amorphous 3:2:1 indium-gallium-zinc oxide, O atom (bonded to 2 In and 2 Ga at 1.85 to 2.22 Å), defect-free, quenched sample 4 | r²SCAN with semicore states (remark: such values missed their lab check; a learned potential made the glass) | ¹⁷O quadrupole coupling C_Q (eQV_zz/h): 2.52 MHz